Simulation summary

| formula | theory | remark | result |
|---|---|---|---|
| Pt single adatom on one-layer MoS₂, 3% biaxial stretch | r2SCAN+rVV10 | this method missed its lab check on barriers | activation energy for adatom hopping along the easiest direction 0.669 eV |
| Sn/1T-PtS₂ monolayer (single adatom) | HSE06//r2SCAN+rVV10 | the same calculation in r2SCAN+rVV10 missed its lab check on barriers; the program warned about an electronic state; may depend on the cell and k-mesh; assumes that the spin changes freely along the path | activation energy for adatom hopping along the easiest direction 0.214 eV |
| single cobalt adatom on the (111) surface of platinum with quarter-monolayer iodine coverage | RPBE | not checked against measurements; the adatom is metastable, as it's lower once it enters or rearranges the surface; it may sink or react before it hops; the added element's arrangement is assumed | activation energy for adatom hopping along the easiest direction 0.439 eV |
| Sn adatom on Zn(0001) | r2SCAN+rVV10 | this method missed its lab check on barriers | activation energy for adatom hopping along the easiest direction 0.071 eV |
| a single N adatom on bare β-Si3N4(0001) | DFT-PBEsol | the same calculation in r2SCAN+rVV10 missed its lab check on barriers; it may sink or react before it hops; the surface is metastable, as it has a lower form | activation energy for adatom hopping along the easiest direction 2.572 eV |
| single Pt adatom on monolayer h-BN under 1.5% of biaxial tension | rev-vdW-DF2 | the same calculation in r2SCAN+rVV10 missed its lab check on barriers | activation energy for adatom hopping along the easiest direction 0.744 eV |
| isolated N adatom on the bare NiAl(110) surface | RPBE | the same calculation in r2SCAN+rVV10 missed its lab check on barriers | activation energy for adatom hopping along the easiest direction 1.247 eV |
| single tungsten adatom on the (100) surface of copper with quarter-monolayer sulfur coverage | r2SCAN+rVV10 | not checked against measurements; the adatom is metastable, as it's lower once it enters or rearranges the surface; it may sink or react before it hops; the added element's arrangement is assumed | activation energy for adatom hopping along the easiest direction 1.126 eV |
| Pd adatom on Al(100) | RPBE | the same calculation in r2SCAN+rVV10 missed its lab check on barriers; the adatom is partly embedded, or the surface buckles under it | activation energy for adatom hopping along the easiest direction 1.146 eV |
| one Cl atom adsorbed on clean p(2×2)-reconstructed Si(100) with asymmetric dimers | rev-vdW-DF2 | the same calculation in r2SCAN+rVV10 missed its lab check on barriers; the search for paths was incomplete | activation energy for adatom hopping along the easiest direction 1.109 eV; activation energy for surface diffusion by hopping, second-lowest-barrier direction 1.216 eV |
| Zr adatom on Ag(111) | DFT-PBEsol | the same calculation in r2SCAN+rVV10 missed its lab check on barriers | activation energy for adatom hopping along the easiest direction 0.014 eV |
| isolated Sb adatom on the bare RuAl(110) surface | r2SCAN+rVV10 | this method missed its lab check on barriers; the program warned about an electronic state; the slab's magnetism may be an artefact | activation energy for adatom hopping along the easiest direction 0.729 eV |
| isolated Ni adatom on the bare ZrN(100) surface | r2SCAN+rVV10 | this method missed its lab check on barriers; the program warned about an electronic state | activation energy for adatom hopping along the easiest direction 0.802 eV |
| Ta adatom on Mo(100) | DFT-PBEsol | the same calculation in r2SCAN+rVV10 missed its lab check on barriers; the search for paths was incomplete | activation energy for adatom hopping along the easiest direction 1.308 eV; exchange diffusion barrier with a surface atom 1.534 eV |
| Mg adatom on θ-TaN(0001) with 1 ML NH at the next N sites | RPBE | the same calculation in r2SCAN+rVV10 missed its lab check on barriers; an idealized termination | activation energy for adatom hopping along the easiest direction 0.574 eV |
| isolated Mn atom adsorbed on diamond(111) capped by a full monolayer of H, one per top C atom | rev-vdW-DF2 | the same calculation in r2SCAN+rVV10 missed its lab check on barriers | activation energy for adatom hopping along the easiest direction 0.000 eV |